{"formula": "Mn4P3", "sg": "C2/m", "case": "at 12 GPa", "xc": "r2SCAN", "density of states N(E) averaged over approximately E_F ± 0.4 eV [states/eV per atom]": 0.460, "spin polarization near E_F [%]": -20.32, "highest spin moment of any atom [μB]": 2.791}
{"formula": "Mn2Co21B6", "sg": "Fm-3m", "case": "(001)-plane biaxial strain: -0.75%", "xc": "PET-OMat-S (machine-learned potential)", "strain energy per atom [meV atom⁻¹]": 1.409, "average of the two in-plane principal stresses (tension taken as positive) [GPa]": -3.180}
{"formula": "CdZn5Se4Te2", "sg": "P31m", "xc": "HSE06", "atomic volume [Å^3/atom]": 26}
{"formula": "MnIr2Al3", "sg": "P4/mmm", "xc": "rMS-RPBEl", "magnetic moment per atom [μ_B/atom]": 0.3}
{"formula": "EuNiGa6", "sg": "P4/mmm", "xc": "optPBE-vdW", "magnetic moment per atom [μ_B/atom]": 0.9}
{"formula": "FeCu3Ni3", "sg": "R3m", "xc": "EAM (force field)", "remark": "without LO-TO splitting", "maximum zone-center phonon frequency (no LO-TO splitting) [cm⁻¹]": 295}
{"formula": "KMnVF6", "sg": "P312", "case": "under biaxial strain of -3% in the (0001) plane, other dimensions fixed", "xc": "HLE16", "magnetic moment per atom [μ_B/atom]": 0.8}
{"formula": "ordered Ba0.5Sr0.5CaZnN2", "sg": "Amm2", "xc": "r2SCAN0", "calculated direct band gap [eV]": 2.292}